| compound | symmetry | system | theory | remark | result | experiment |
|---|---|---|---|---|---|---|
| IrCo3GeSi3 | R3 | Cu_Ir, 1 of 4 replaced | PBEsol | - | unit cell dimension a 6.363 angstrom; c 7.909 angstrom; average nearest-neighbor distance at the 13-coordinate dopant site 2.572 angstrom; ΔV/V (per-atom volumes) -0.558 % | - |
| Hg2SeTe | R3m | (11-20) surface, 6.9 Å film | RPBE | - | EA 4.1 eV | - |
| wurtzite aluminum nitride | - | (10-10) face, 8.1 Å thin film | PBE | - | EA 3.1 eV | AlN (wurtzite, P63mc): electron affinity 1.9 eV (298 K) |
| Cd5S2Se2Te | Imm2 | (100) surface, 6.4 Å film | PBEsol | - | specific surface energy 0.4 J m-2 | - |
| ordered Sn0.5Si2.5N4 | R-3m | neutral O_i, simulation box of 28 atoms | PBEsol | - | computed maximum gap around the Fermi energy 2.069 eV; computed electronic gap between occupied and empty levels 2.069 eV | - |
| ordered Sn0.25Ge0.75 | R3m | As_Ge (next to 1 Ge and 3 Sn), 1 of 21 replaced | PBEsol | - | substitution energy 0.2 eV | - |
| ordered Hf0.5Zr0.5Si | P2_1/m | - | PBE | - | atomic volume 17 Å³ per atom | - |
| Ti5SiN8 | I-4 | neutral Li interstitial, 28-atom cell | HSE06 | doubtful | net spin magnetization integrated over the cell 0.000 μ_B; largest single-site spin moment (m_max) 0.000 μ_B | - |